Simulation summary

- monoclinic (P21/c) Hf0.5Zr0.5O2 where La and Ge occupy 6.25% and 3.12% of the cation sites and compensating vacancies occupy 1.56% of the O sites, zero stress, one Zr15Hf14La2GeO63 special quasirandom structure (SQS): r2SCAN+rVV10 monoclinic angle 98.6 degrees, volume per cation site 35.20 Å³
- iridium (Ir) in Fm-3m, Re_Ir at the (111) intrinsic stacking fault: r2SCAN Bader charge of Re (on the site nearest the fault plane) 0.82 e, distance from Re to its nearest atom (on the site nearest the fault plane) 2.697 Å, Bader charge of Re (far from the fault) 0.83 e, distance from Re to its nearest atom (far from the fault) 2.697 Å, relaxation volume (far from the fault) 0.3 Å³
- MoO2Cl2* + Si* → MoO2Cl* + SiCl* step on the (110) surface of Mo: rev-vdW-DF2 (remark: this method missed its lab check; only an estimate, as no saddle converged) activation barrier from the separately adsorbed reactants 1.43 eV
- CH3C(CH2)C(CH3)CHO* + O* → CH3C(CH)C(CH3)CHO* + OH* step on the (10-15) surface of Ru: optB88-vdW//rev-vdW-DF2 (remark: not checked against measurements) reaction energy (each species adsorbed separately) 0.77 eV
- clean C54-TiSi2(001) surface, reaction Hf(NMe2)4 → Hf(NMe2)3* + NMe2* (Hf(NMe2)4 = tetrakis(dimethylamido)hafnium) at a full inhibitor layer of butanal (bound by butanal → C4H7O* + H*; 3.8 per nm²), less one molecule per cell,, 1.57 nm² of surface per supercell: optB88-vdW//r2SCAN+rVV10 (remark: not checked against measurements; the inhibitors move aside, over an unknown barrier; the slab has a lower form) reaction energy (from the separated reactants to the adsorbed products) 0.28 eV
- 2H-WS2 (P63/mmc) with 12.5% of the W atoms replaced by Ta (2.3×10²¹ cm⁻³), layered bulk, periodic dopants (q = 0), undoped r2SCAN+rVV10 cell, w/o SOC: TASK on r2SCAN+rVV10 geometries (remark: not checked against measurements) Fermi level below the valence band edge (undoped host with as many holes in rigid bands) 0.754 eV, density of states at the Fermi level (undoped host with as many holes in rigid bands) 9.5e+21 per eV per cm³
- a-InZnO (In:Zn = 1:3), O atom (bonded to 4 In; 3.60 Å from the defect) at interstitial H (charge -1; as a hydroxyl; nearest metals Zn at 2.6 Å, In at 2.7 Å, In at 2.8 Å, Zn at 2.9 Å and Zn at 2.9 Å): r2SCAN (remark: not checked against measurements; a learned potential made the glass; it may ionize in a larger cell; metals trap two of the electrons, and in HSE06 such forms are almost never as stable as charge +1; without the cell's charged background, about 0.2 eV higher per unit of positive charge; with the core hole its sign may differ) initial-state O 1s binding-energy shift (relative to its element's mean in the defect-free film) 0.12 eV, initial-state O 1s binding-energy shift (relative to the same atom without the defect) 0.09 eV
- monoclinic Hf0.5Zr0.5O2, space group P21/c, doped with barium (9.38% of cation sites) and containing 4.69% compensating oxygen vacancies, zero stress, one Zr15Hf14Ba3O61 special quasirandom structure (SQS): PBEsol (remark: not checked against measurements) mean optical permittivity 5.04
- cubic aluminium antimonide, Na incorporated on the Al sublattice (Na_Al): HSE06 distance from the Na atom to its nearest neighbour, Sb (charge 0) 2.96 Å, displacement of the Na atom from the lattice site (charge 0) 1.06 Å, distance from the Na atom to its nearest neighbour, Sb (charge -1) 2.82 Å, displacement of the Na atom from the lattice site (charge -1) 0.60 Å, distance from the Na atom to its nearest neighbour, Sb (charge -2) 2.79 Å, displacement of the Na atom from the lattice site (charge -2) 0.19 Å
- V_O near the SiO2/Si0.5Ge0.5(001) interface, Si0.5Ge0.5 strained to Si, 0.9 Å into the Si0.5Ge0.5 from interface 1, total charge +1, reaction: Si-H-Si → Si-Si + H on a nearby anion: r2SCAN + harmonic transition-state theory (remark: one path at one site in one model; only H's modes are counted; no tunnelling; not checked against measurements) kinetic isotope effect on the forward rate, hydrogen over deuterium (at 125 °C) 1.7, kinetic isotope effect on the forward rate, hydrogen over deuterium (at 400 °C) 1.5, kinetic isotope effect on the reverse rate, hydrogen over deuterium (at 125 °C) 5.5, kinetic isotope effect on the reverse rate, hydrogen over deuterium (at 400 °C) 2.8
- Zn on Au(111) in pseudomorphic registry, film thickness of 2 monolayers: r2SCAN+rVV10 work function 4.61 eV, shortest distance from the first layer to substrate Au 2.68 Å, Bader charge per atom of the first layer 0.25 e, magnitude of the top layer's Hirshfeld spin moment per atom 0.00 μB
- the gas-phase dissociation IrCp(CO)(NMe3)⁺ → IrCp(NMe3)⁺ (rearranged) + CO: ωB97M-V//ωB97X-D3(BJ) (remark: not checked against measurements) dissociation energy at 0 K 2.12 eV
- wurtzite-type GaN with gadolinium substituted on 33.3% of the cation sites, (0001) layer biaxially strained by +2%, one Ga32Gd16N48 quasirandom cell, no configurational averaging: r2SCAN (remark: not checked against measurements) longitudinal sound speed along c at open circuit 5.84 km/s
- the gas-phase dissociative electron attachment e⁻ + SeOF2 → SeOF + F⁻: r2SCAN-D4//ωB97X-D3(BJ) (remark: not checked against measurements) thermochemical threshold energy at 0 K 0.43 eV
- a-InGaO (In:Ga = 3:1), In atom (neighbours O at 2.10, 2.11, 2.12, 2.15 and 2.22 Å; nearest metal In at 3.16 Å; 2.55 Å from the defect) at an O vacancy (charge +1; the missing O was bonded to 4 In; nearest metals In at 2.0 Å, In at 2.3 Å, In at 2.6 Å, In at 3.4 Å and In at 3.9 Å): HSE06 on r2SCAN geometries (remark: a learned potential made the glass; it may ionize in a larger cell; this form is never the stable one in HSE06) net s spin on the atom (in its PAW sphere) 0.009 electrons, net p spin on the atom (in its PAW sphere) 0.007 electrons, net d spin on the atom (in its PAW sphere) 0.004 electrons
- HfO2, recoiling O atom, monoclinic baddeleyite structure, axes a < b < c, β = 99°, bonded to 4 Hf, 192-atom cell at 0 K, kicked about 3° off [-100], 43° from pointing at a bonded neighbour, on a line that passes 1.2 Å from the O atom 2.2 Å ahead, one trajectory after a recoil of 20.6 eV: HSE06 on r2SCAN geometries (remark: not checked against measurements) energy stored in the relaxed damage 5.42 eV